DFT results

crystal; space group; case; functional; remark; result
AgAlS2; P3m1; -; r2SCAN; -; ΔE_f -0.8 eV/atom
AgAuSe; P21; at 300 K; r²SCAN+rVV10; -; "frequency below which phonons contribute 50% of κ_L in 100 nm grains 30 cm^-1; frequency below which phonons contribute 90% of κ_L in 100 nm grains 151 cm^-1"
HgAs2; P-3m1, #164; electrons; r²SCAN with spin–orbit coupling; The undoped crystal's own electrons and holes change the coefficient by 10 μV/K or more up to 10¹⁸ per cm³ at 300 K, up to 10¹⁹ at 600 K and up to 10²⁰ at 900 K, and the second set's often at heavier doping and lower temperature too. Those values hang on the gap, and on giving electrons and holes the same relaxation time. r2SCAN usually makes a gap too narrow. HSE06 gives these bands a gap of 0.26 eV; "maximum S²σ/τ at room temperature for abs(S) ≥ 100 μV/K 14 ×10¹⁰ W/(m K² s); maximum S²σ/τ at 600 K for abs(S) ≥ 100 μV/K 56 ×10¹⁰ W/(m K² s)"
BiZn2ScO6; R3; at 600 K; r2SCAN; -; "frequency below which phonons contribute 50% of κ_L in 100 nm grains 59 cm^-1; frequency below which phonons contribute 90% of κ_L in 100 nm grains 245 cm^-1"
SiAsSe; Pnna; -; r²SCAN+rVV10; -; "average on-site force constant of Si 227 N/m; average on-site force constant of As 160 N/m; average on-site force constant of Se 144 N/m"
Ga2Te2S; Imm2; holes; r²SCAN with spin–orbit coupling; -; "peak τ-scaled power factor σS²/τ at room temperature 9.6 ×10¹⁰ W/(m K² s); peak τ-scaled power factor σS²/τ at 600 K 32 ×10¹⁰ W/(m K² s); peak τ-scaled power factor σS²/τ at 900 K 56 ×10¹⁰ W/(m K² s)"
TiGeO4; P21/c, #14; -; r2SCAN; -; "√⟨u_a²⟩ of Ti at 298 K 0.075 Å; u_rms(Ti) along b at 298 K 0.083 Å; square root of the c-axis mean-square displacement (MSD) of Ti at 298 K 0.079 Å; √⟨u_a²⟩ of Ge at 298 K 0.056 Å; u_rms(Ge) along b at 298 K 0.061 Å; square root of the c-axis mean-square displacement (MSD) of Ge at 298 K 0.059 Å"
Ba5Nb4O15; P-3m1, #164; -; r2SCAN; -; "barium phonon band centre 105 cm^-1; niobium phonon band centre 253 cm^-1; oxygen phonon band centre 392 cm^-1"
KNaThF6; P-3, #147; electrons; HSE06 with spin–orbit coupling; -; "Seebeck coefficient at 900 K and a carrier concentration of 1e+18 cm⁻³ -763 uV/K; Seebeck coefficient at 900 K and a carrier concentration of 1e+19 cm⁻³ -565 uV/K; Seebeck coefficient at 900 K and a carrier concentration of 1e+20 cm⁻³ -368 uV/K; Seebeck coefficient at 900 K and a carrier concentration of 1e+21 cm⁻³ -182 uV/K"
Pd5InS; P4/mmm; -; r2SCAN; -; resistivity ρ at 300 K 41 micro-ohm cm
SrIn2P2; R-3m, #166; -; r²SCAN with spin–orbit coupling; The undoped crystal's own electrons and holes change the coefficient by 10 μV/K or more up to 10¹⁸ per cm³ at 900 K, and the second set's often at heavier doping and lower temperature too. Those values hang on the gap, and on giving electrons and holes the same relaxation time. r2SCAN usually makes a gap too narrow. HSE06 gives these bands a gap of 0.95 eV; "relaxation-time-normalized electrical conductivity of the undoped crystal parallel to the a axis at 600 K 0.0014 ×10¹⁸ per Ω m s; relaxation-time-normalized electrical conductivity of the undoped crystal parallel to the a axis at 900 K 0.030 ×10¹⁸ per Ω m s; intrinsic c-axis conductivity per unit relaxation time (σ_c/τ) at T = 600 K 0.0032 ×10¹⁸ per Ω m s; intrinsic c-axis conductivity per unit relaxation time (σ_c/τ) at T = 900 K 0.066 ×10¹⁸ per Ω m s"
perovskite scandium chromite; -; at 600 K; r²SCAN+U; -; "cubic anharmonicity of the forces at classical thermal amplitudes as a percentage of the harmonic term 19; Γ_4ph as a percentage of Γ_total for heat-carrying phonons 22; tunnelling contribution as a percentage of thermal conductivity 29"